DFT results

When the aqueous reaction HCl + GeCl3(OGeH3) → GeCl4 + GeH3(OH) (undissociated molecules at 1 mol/L in pure water, no explicit solvent) is calculated with LC-ωPBE-D3(BJ)/SMD//B3LYP-D4 (remark: checked against only a few measurements), the Gibbs free energy of reaction at 25 °C is -9.8 kJ/mol.
We ran PBEsol on HSE06 geometries on a vacancy of Hf in HfZrO4 (Pc) (polar orthorhombic phase, Hf and Zr in alternate (001) planes, charge -3, spin 1/2, about C1 symmetry, nucleus: Zr with 7 O at 2.00 to 2.31 Å, 2.14 Å from the atom with the most spin) (remark: this charge is never the stable one) and found that its ⁹¹Zr quadrupole coupling constant CQ is 21.0 MHz and its local spin population from Voronoi analysis is -0.009 electrons.
We ran ωB97M-V/SMD//B3LYP-D4 on the second transition state in the aqueous cleavage of the Si-Si bond of Si(GeH3)2(OH)-SiH3 (a cluster model of SiGe) by HF2⁻ (3 further explicit waters, etchant at 1 mol/L, associative path; at this point: Si-Si breaks) and found that its Wiberg bond index of the Si–Si bond to the leaving group is 0.18, its IAO atomic charge at the Si centre is 1.12 e and its leaving Si atom charge (IAO) is -0.25 e.
When a Ga atom (bonded to 5 O at 1.85 to 2.14 Å) in amorphous In-Ga-Zn oxide (In:Ga:Zn = 1:1:2) (defect-free, quenched sample 5) is calculated with HSE06 on r²SCAN geometries (remark: such values missed their lab check; a learned potential made the glass), the quadrupole interaction constant C_Q of the ⁷¹Ga nucleus is -20.7 MHz.
When an O atom (bonded to 2 In and 1 Zn; 3.12 Å from the defect) at interstitial H (charge -1; as a hydroxyl; nearest metals In at 2.5 Å, In at 2.7 Å, Ga at 2.8 Å, In at 2.8 Å and In at 2.9 Å) in a-In–Ga–Zn–O with cation ratio In:Ga:Zn = 2:2:1 is calculated with LAK on r²SCAN geometries (remark: such values missed their lab check; a learned potential made the glass; metals trap two of the electrons, and in HSE06 such forms are almost never as stable as charge +1), the oxygen-17 quadrupolar coupling C_Q is 5.36 MHz.
We ran HSE06 on r²SCAN+rVV10 geometries on wurtzite-structure AlN containing 16.7 at.% calcium and 16.7 at.% titanium relative to total cations (zero stress, one Al₃₂Ca₈Ti₈N₄₈ SQS supercell, best unconstrained minimum-energy path found for switching 48 f.u.) and found that its calculated band-gap energy (at the transition state) is 2.26 eV.
We ran RPBE on the Σ25 (430)[001] symmetric tilt grain boundary in rock-salt TiN (remark: not checked against measurements) and found that its ideal work of separation is 1.55 J/m^2.
When O adatom on CsCl-type RuSi(110), one per surface cell (in-plane cell area 96 Å²) is calculated with LAK + Boltzmann transport (remark: the same calculation in r2SCAN missed its lab check on pure metals; a wider cell would probably scatter more), the 1 - p (0 for a specular surface) is 0.371, the Δρ·d per surface, thick-film limit, averaged over current directions is 11.99 μΩ cm nm, the Δρ·d per surface, thick-film limit, I ∥ [001] is 6.76 μΩ cm nm, the Δρ·d per surface, thick-film limit, I ∥ [11̄0] is 17.34 μΩ cm nm, the diffuse electron scattering cross section per defect is 7.7 Å² and the added resistivity × thickness versus the clean surface, scaled to one defect per nm² is 2.49 μΩ cm nm.
We ran transition-state theory on r²SCAN+rVV10 with RPBE's prefactor on a single Cu adatom at an A step (with a square microfacet) of fcc Co(111) (remark: this method missed its lab check on barriers) and found that its ledge-diffusion hop rate per path along the step bottom at 25 °C is 7.2e+06 s⁻¹, its ledge-diffusion hop rate per path along the step bottom at 100 °C is 1e+08 s⁻¹, its ledge-diffusion hop rate per path along the step bottom at 250 °C is 2e+09 s⁻¹ and its ledge-diffusion hop rate per path along the step bottom at 400 °C is 1.1e+10 s⁻¹.
We ran r²SCAN ΔSCF on r²SCAN+rVV10 geometries on an O atom (bonded to H and C, and to Rh of the surface; donating an H bond to O) of intact adsorbed hexafluoroacetylacetone (enol) on bare Rh(111) (coverage 1.01 per nm²) (remark: not checked against measurements) and found that its core-level O 1s binding-energy shift (relative to O bonded to H and C in gaseous Hhfac, after adding the adsorbate-free surface's work function) is -2.98 eV, its initial-state part of the O 1s shift (relative to O bonded to H and C in gaseous Hhfac, after adding the adsorbate-free surface's work function) is -0.11 eV and its final-state (screening) part of the O 1s shift (relative to O bonded to H and C in gaseous Hhfac, after adding the adsorbate-free surface's work function) is -2.87 eV.
We ran HSE06 on zinc incorporated on the aluminum sublattice neighboring the nitrogen vacancy in AlN (aluminum nitride) (charge-state-specific ground-state geometry) (remark: not checked against measurements) and found that its Fermi level above EV at which the stable charge state changes between +1 and 0, for a hydrostatic volume change of -1.5% is 1.344 eV, its Fermi level above EV at which the stable charge state changes between +1 and 0, for a hydrostatic volume change of +1.5% is 1.529 eV, its (+1/0) charge transition level above the VBM at -2% biaxial strain in the (001) plane is 1.420 eV, its (+1/0) charge transition level above the VBM at +2% biaxial strain in the (001) plane is 1.465 eV, its CTL (+1/0) from the valence band edge at -1% strain, [100] uniaxial loading, most favourable orientation is 1.440 eV and its CTL (+1/0) from the valence band edge at +1% strain, [100] uniaxial loading, most favourable orientation is 1.441 eV.
When adsorbed (CH₃)₃CNH on Si-terminated Mo₅Si₃(110) is calculated with r²SCAN+rVV10//rev-vdW-DF2 (remark: the same calculation in rev-vdW-DF2 missed its lab check), the formation energy taking CH₄(g), NH₃(g) and H₂(g) as reference states is 1.52 eV.
When the reaction N-H* + SiH3(nBu) → N-SiH2(nBu)* + H2 (SiH3(nBu) = butylsilane) on amorphous Si3N4 with 4.3 NH2 and 4.3 NH per nm² (1.16 nm² cell, gas at 10 Pa) is calculated with transition-state theory on ωB97M-V//r²SCAN+rVV10 (remark: not checked against measurements; its edge-sharing tetrahedra may be unusually reactive; one patch of a glass that a learned potential made; the slab has a lower form), the lg(k_des/s⁻¹) for gaseous product desorption, T = 250 °C is 12.8.
When an orthorhombic (Pca2_1) Hf₀.₅Zr₀.₅O₂(001) ferroelectric capacitor with Nb(110) electrodes at zero bias (single-domain cation-ordered film of 8 cation layers, sharp interfaces, bcc Nb electrodes strained to the film lattice, P relative to cubic fluorite) is calculated with RPBE on r²SCAN+rVV10 geometries (remark: the same calculation in r2SCAN+rVV10 missed its lab check; includes any change in the interface's bonding), the switching-induced shift of the electron injection barrier (P away from minus toward the electrode) is 0.19 eV.
When the pre-reaction complex of the gas-phase ligand exchange Rh(CH₂CHCH₂)₃ + AlCl₃ → Rh(CH₂CHCH₂)₂Cl + Al(CH₂CHCH₂)Cl₂ (in the singlet electronic state) is calculated with ωB97M-V//ωB97X-D3(BJ) (remark: not checked against measurements), the ΔH(298 K) relative to separated reactants is -74.3 kJ/mol.
When a silver interstitial defect in ZrO₂ (zirconium oxide) (P4₂/nmc) is calculated with DD-RSH-CAM (remark: a lower state may be missing; a further charge may be stable; this method missed its lab check), the q_max (stable charge states) is 4 e and the lowest stable charge state is -1 e.
We ran RPBE on rock-salt SnAs (Fm-3m) (remark: not checked against measurements) and found that its specific Sharvin conductance, (001) plane is 0.673 ×10¹⁵ S/m², its specific Sharvin conductance, (110) plane is 0.775 ×10¹⁵ S/m², its specific Sharvin conductance, (111) plane is 0.821 ×10¹⁵ S/m² and its orientation-averaged ballistic conductance per unit area is 0.762 ×10¹⁵ S/m².
When a carbon interstitial defect in zinc blende SiGe (an ordered alloy, charge +1, C2v symmetry, atom: the defect's C, with 2 Si and 1 Ge as neighbours) is calculated with r²SCAN, the highest single-atom vibrational wavenumber with all other atoms frozen is 802 cm^-1, the Einstein wavenumber along the intermediate principal axis (all other atoms fixed) is 681 cm^-1 and the lowest vibrational wavenumber from the single-atom partial Hessian (all other atoms frozen) is 282 cm^-1.
When polar orthorhombic (Pca21) HfO2 with Mg on 3.12% of the cation sites and compensating vacancies on 1.56% of the O sites (clamped to the polar phase's (111) plane at -1% biaxial strain, in its own lowest orientation, one quasi-random Hf31MgO63 cell) is calculated with HSE06 on r²SCAN+rVV10 geometries (remark: not checked against measurements), the energy of the highest filled state with respect to the polar Pca2_1 film's, with the anions as the alignment reference is 0.00 eV and the conduction-band-minimum shift from the polar Pca21 film's value, anion-aligned is 0.00 eV.
We ran LAK on r²SCAN geometries on an In atom (bonded to 5 O; 2.40 Å from the defect) at interstitial H (charge -1; as a hydroxyl; nearest metals Ga at 2.4 Å, In at 2.4 Å, Ga at 2.6 Å, Ga at 2.7 Å and Ga at 3.3 Å) in a-In–Ga–Zn–O with cation ratio In:Ga:Zn = 1:4:1 (remark: such values missed their lab check, which had only other elements; a learned potential made the glass; metals trap two of the electrons, and in HSE06 such forms are almost never as stable as charge +1; includes a lasting rearrangement of the glass) and found that its ¹¹⁵In NQCC (C_Q) is -129 MHz.
We ran harmonic transition-state theory on RPBE//rev-vdW-DF2 on the reaction Al(Me-amd)(CH3)* → Al(CH3)* + Me-amd* on Al-terminated θ-CuAl2(001) (Me-amd: N,N'-dimethylacetamidinate) and found that its log10 of the forward rate constant in s⁻¹ at 200 °C is 10.6, its log10 of the forward rate constant in s⁻¹ at 300 °C is 11.2, its log10 of the forward rate constant in s⁻¹ at 400 °C is 11.6 and its log₁₀(k_−1/s⁻¹), reverse step, per site with θ = 1 for each reacting adsorbate, T = 300 °C is 7.5.
We ran harmonic transition-state theory on r²SCAN+rVV10//rev-vdW-DF2 on the reaction NiH(tmeda)Cl* → Ni(tmeda)Cl* + H* on Al/Ni-terminated NiAl(110) (tmeda: tetramethylethylenediamine) (remark: the same calculation in rev-vdW-DF2 missed its lab check on barriers; further bonds break past the saddle) and found that its log10 of the forward rate constant in s⁻¹ at 200 °C is 8.6, its log10 of the forward rate constant in s⁻¹ at 300 °C is 9.4, its log10 of the forward rate constant in s⁻¹ at 400 °C is 10.0 and its log₁₀(k_−1/s⁻¹), reverse step, per site with θ = 1 for each reacting adsorbate, T = 300 °C is 10.2.
When a Zr atom (bonded to 6 O at 2.00 to 2.30 Å; 2.5 Å from the defect's centre; 5.0 Å into the amorphous ZrO2 from the interface) at an O vacancy (charge +2; 3.1 Å into the amorphous ZrO2 from the interface) in a stack of bilayer of a-ZrO₂ on top of a-Al₂O₃ is calculated with HSE06 ΔSCF (remark: atoms' shifts narrowly missed their lab check; one small model of the interface; includes a wider rearrangement of the stack), the core-level shift (CLS) of Zr 3d from its mean binding energy inside the pristine (defect-free) amorphous ZrO₂ is 0.25 eV.
When LiNi2P2 (I4/mmm) (r2SCAN structure) is calculated with HSE06, the specific Sharvin conductance, (001) plane is 0.606 ×10¹⁵ S/m², the specific Sharvin conductance, (100) plane is 0.694 ×10¹⁵ S/m², the specific Sharvin conductance, (110) plane is 0.676 ×10¹⁵ S/m², the specific Sharvin conductance, (101) plane is 0.680 ×10¹⁵ S/m² and the specific Sharvin conductance, (111) plane is 0.670 ×10¹⁵ S/m².
When the gas-phase dissociative ionization e⁻ + TiF4(py) → TiF4 + pyridine⁺ + 2 e⁻ (py: pyridine) is calculated with PBE0-D3(BJ)//ωB97X-D3(BJ) (remark: not checked against measurements), the thermochemical threshold at 0 K is 9.76 eV.
When trimethylaluminium adsorbed on a-SiO₂ slab with 4.1 surface OH per nm² (1.45 nm² periodic slab model) is calculated with ωB97M-V//r²SCAN+rVV10 (remark: not checked against measurements; one patch of a glass that a learned potential made; the slab has a lower form), the ΔE_ads for the molecularly adsorbed state (negative = stable) is -1.09 eV.
We ran LAK on r²SCAN geometries on an H atom (neighbours Zn at 1.85 Å (which has 4 O), Zn at 1.98 Å (4 O), In at 2.35 Å (5 O); nearest O at 2.22 and 2.36 Å) with the most spin in its sphere at interstitial H (charge 0; as H on metal; nearest metals Zn at 1.8 Å, Zn at 2.0 Å, In at 2.3 Å, In at 3.0 Å and Zn at 3.1 Å) in a-In-Zn-O (cation ratio In:Zn = 1:3) (remark: a learned potential made the glass; the structure isn't a minimum in HSE06; this form is never the stable one in HSE06) and found that its ¹H Fermi contact hyperfine coupling is 839 MHz, its A_min(¹H) (hyperfine principal value of smallest magnitude) is 835 MHz, its middle eigenvalue of the ¹H hyperfine matrix (ordered by magnitude) is 839 MHz and its principal hyperfine parameter Aii of ¹H (largest in magnitude) is 843 MHz.
When arsenic incorporated on the oxygen sublattice in m-hafnium dioxide (at the O site with 3 Hf neighbors (average distance 2.08 Å), spin moment 0 μB in the +5 charge state and 1 μB in the +4 charge state, with the +4 charge state in a metastable structure) is calculated with HSE06 (remark: it has rearranged away from the named sites; one charge is never the lowest (negative U); such barriers missed their lab check, and real ones can be far lower), the height of the crossing point above the initial-state minimum in the configuration coordinate diagram, electron capture at q = +5 is 2.22 eV.
We ran r²SCAN ΔSCF on r²SCAN+rVV10 geometries on a C atom (in CH3; bonded to 3 H, and to Al and 2 Ru of the surface) of reacted GaMe3 (split into CH3Ga (on Ru), CH3 (on Ru) and CH3 (on Al and Ru)) on clean RuAl(110) (coverage = 1.00/nm2) (remark: not checked against measurements; other products may be lower) and found that its C 1s core-level shift relative to C bonded to 3 H and Ga in gas-phase GaMe3, with the work function of the adsorbate-free surface added is -0.65 eV, its initial-state part of the C 1s shift (relative to C bonded to 3 H and Ga in gaseous GaMe3, after adding the adsorbate-free surface's work function) is 2.51 eV and its final-state (screening) part of the C 1s shift (relative to C bonded to 3 H and Ga in gaseous GaMe3, after adding the adsorbate-free surface's work function) is -3.16 eV.
We ran transition-state theory on optB88-vdW//r²SCAN+rVV10 on the reaction Hf(NEtMe)4 → Hf(NEtMe)3* + NEtMe* (Hf(NEtMe)4 = tetrakis(ethylmethylamido)hafnium) at a full inhibitor layer of butylphosphonic acid (bound by BuPO3H2 → PC4H10O3* + ½ H2; 5.7 per nm²), less one molecule per cell, on bare Ru(0001) surface (A = 1.57 nm², P = 10 Pa) (remark: not checked against measurements; a surface atom is drawn up, over an unknown barrier; from a constrained structure, not a true saddle; the final products' energy is unknown; the reference layer relaxed to a lower form; with estimated vibrations) and found that its log10 of the net turnover frequency in s⁻¹ at 150 °C, neglecting competing reactions is -72.5, its log10 of the net turnover frequency in s⁻¹ at 250 °C, neglecting competing reactions is -60.0 and its log10 of the net turnover frequency in s⁻¹ at 350 °C, neglecting competing reactions is -51.5.
We ran r²SCAN+rVV10 on the reaction Hf(NMe2)4 → Hf(NMe2)3* + NMe2* (dissociative adsorption) on wurtzite-structured ZnO(101̄0) with no adsorbates (1.34 nm² simulation cell) (remark: this method missed its lab check on barriers; a higher saddle may lie on the way; crowded by its periodic images; the saddle covers only a later part of the step) and found that its Ea (relative to the adsorbed state) is 0.21 eV, its relative energy of the transition state (zero = separated reactants) is -3.79 eV and its activation energy of the reverse reaction is 0.10 eV.
When a Ga atom (bonded to 4 O; 3.58 Å from the defect) at interstitial H (charge +1; as a hydroxyl; nearest metals Ga at 2.5 Å, Zn at 2.7 Å, In at 2.8 Å, Ga at 3.4 Å and Ga at 3.4 Å) in a-In–Ga–Zn–O with cation ratio In:Ga:Zn = 1:3:2 is calculated with LAK on r²SCAN geometries (remark: such values missed their lab check; a learned potential made the glass), the quadrupole interaction constant C_Q of the ⁷¹Ga nucleus is 20.7 MHz.